We ran MACE-MPA-0 (machine-learned potential) on Ni₇PtCoFe₃ [No. 47] and found that its bulk modulus is 210 GPa.